| crystal | system | theory | remark | result |
|---|---|---|---|---|
| F_i in amorphous Ga$_2$O$_3$ | site of a twofold-coordinated fluoride anion at charge -1, F–Ga distances of 1.92 and 2.12 Å, Fermi energy at the conduction band edge, with respect to ½F$_2$ | DFT (r2SCAN) | a learned potential made the glass; not checked against measurements; one site in one model | formation energy (charge -1) -3.70 eV |
| antipolar orthorhombic (Pbca) Hf$_{0.5}$Zr$_{0.5}$O$_2$ doped with 6.25 cat.% La, charge-compensated by oxygen vacancies on 1.56% of the O sites | on a (111) polar-phase template at +3% epitaxial strain, in its own energetically favored orientation, one Hf$_{15}$Zr$_{15}$La$_2$O$_{63}$ quasirandom configuration | DFT (PBEsol) | not checked against measurements | energy relative to the polar Pca21 film -10.6 meV per formula unit |
| free-standing (111) slab of polar orthorhombic (Pca21) ZrO$_2$ with 5 cation layers | polar axis along c, 1 HF adsorbed on each surface per 46 Å² cell | r²SCAN+rVV10 | not checked against measurements | energy of the crystal that it was cut from relative to the bulk monoclinic (P21/c) phase 34.8 meV per cation |
| bare (111) face of copper | reaction RuO4 → RuO3* + O* at a full inhibitor layer of 1-hexyne (bound by BuCCH → C6H9* + ½ H2; 6.1 per nm²), less one molecule per cell,, slab cell with a surface area of 1.48 nm² | optB88-vdW//r²SCAN+rVV10 | not checked against measurements | reaction energy (from the separated reactants to the adsorbed products) -2.42 eV |
| the gas-phase dissociation SiF2(OMe)⁻ → SiF2 + OCH3⁻ | - | ωB97M-V//ωB97X-D3(BJ) | not checked against measurements | dissociation energy at 0 K 3.33 eV |
| (0001) face of ruthenium with 25% of its hcp hollows filled by oxygen in a 2×2 superstructure | C atom (bonded to 3 H and N; C-N 1.41 Å; one of 2 alike) of intact adsorbed SiMe2(NMe2)2, surface coverage 0.99 nm⁻² | r²SCAN ΔSCF on r²SCAN+rVV10 geometries | its lab check passed, but had no case like this | core-level C 1s binding energy (from the Fermi level, calibrated to one measured line) 285.19 eV |
| 1.3×10²¹ cm⁻³ Te-doped SiC (polytype 4H, P63mc, C-site dopant fraction 2.78%) | periodic array of neutral dopants, site beside 4 Si (hexagonal), at the undoped r2SCAN lattice, site symmetry m, no spin-orbit coupling | LAK on r²SCAN geometries | not checked against measurements; another form is close in energy, and other methods may prefer it; the valence band edge is ill-defined | shift on doping of the lowest level into which the valence band edge splits -0.389 eV; spectral weight of the lowest level into which the valence band edge splits 15 %; shift on doping of the second-lowest level into which the valence band edge splits -0.304 eV; spectral weight of the second-lowest level into which the valence band edge splits 28 %; shift on doping of the third-lowest level into which the valence band edge splits 0.222 eV; spectral weight of the third-lowest level into which the valence band edge splits 33 % |
| V_O containing one H in amorphous In_1Ga_3Zn_2O_x | H attached to Ga (1.67 Å) and a second Ga (1.74 Å), 2.77 Å from the closest O, charge state q = +1 | DFT (r2SCAN) | a learned potential made the glass; this method's wavenumbers just missed their lab check | highest harmonic wavenumber of H 1688 cm-1; Bader charge of H -0.45 e |
| amorphous HfO$_2$ surface with an OH density of 6.7 nm⁻² | H2O adsorbed on a full inhibitor layer of (diethylamino)trimethylsilane (bound by SiMe3(NEt2) + H* → SiC3H9* + C4H11N; 2.5 per nm²), slab cell with a surface area of 1.19 nm² | optB88-vdW//r²SCAN+rVV10 | r2SCAN+rVV10 missed its lab check on layers' densities and losses; one patch of a glass that a learned potential made | molecular adsorption energy (negative if bound) -0.81 eV |
| InF$_3$(01-12) surface | reaction In(acac)* + 2 F* → In vacancy + InF2(acac)(g) at a top In atom (originally bonded to 6 F), A = 1.17 nm² per surface cell | ωB97M-V//r²SCAN+rVV10 | not checked against measurements | desorption energy of the etch product 4.37 eV |
| SiH$_3$Cl/t-MoSi$_2$(112) (Si-terminated) | - | rev-vdW-DF2 | this method missed its lab check on binding energies | harmonic free energy of adsorption at 10 Pa (200 °C) 0.74 eV; harmonic free energy of adsorption at 10 Pa (300 °C) 0.95 eV; harmonic free energy of adsorption at 10 Pa (400 °C) 1.15 eV |
| amorphous ternary oxide containing indium and gallium in a mole ratio of 3 to 1 | In atom (bonded to 6 O at 2.08 to 2.27 Å), pristine, quenched model 3 | HSE06 on r²SCAN geometries | such values missed their lab check, which had only other elements; a learned potential made the glass | quadrupole coupling C_Q of ¹¹⁵In 189 MHz |
| gaseous AlMe2(nPr) | name: dimethyl(propyl)aluminium | binary-encounter-Bethe (BEB) theory on Hartree-Fock orbitals with an ωB97M-V threshold | not checked against measurements | peak total electron-impact ionization cross section 17.4 Å²; electron energy at the peak of the ionization cross section 70 eV |
| amorphous-phase InGaZnO$_4$ | In atom (bonded to 5 O; 3.47 Å from the defect) at interstitial H (charge -1; as H on metal; nearest metals Ga at 1.6 Å, Ga at 2.1 Å, Zn at 3.3 Å, In at 3.3 Å and Ga at 3.3 Å) | DFT (r2SCAN) | such values missed their lab check, which had only other elements; a learned potential made the glass; usually not the lowest form at this charge; the sign means little, as η is near 1 | quadrupole coupling C_Q of ¹¹⁵In -197 MHz; field-gradient asymmetry η 0.95 |
| nitrogen vacancy near the Si$_3$N$_4$/Si(001) interface | 0.5 Å into the Si from interface 2, at a site bonded to 3 Si, Fermi level at the VBM of Si, against N2 molecules | DFT (r2SCAN) | one site in one model; probably a metastable form; not checked against measurements | formation energy (charge 0) 3.87 eV |
| [Ni(NO$_3$)(OH)(H$_2$O)$_4$] (solvent: water) | octahedral, triplet, ligand bound by 1 O; ligand, in any protonation state: nitrate | ωB97M-V/SMD//B3LYP-D4 with no outer waters | - | Wiberg bond order from Ni to the ligand's O 0.14; Wiberg bond order from Ni to hydroxide 0.29; lowest Wiberg bond order from Ni to water 0.15; highest Wiberg bond order from Ni to water 0.16 |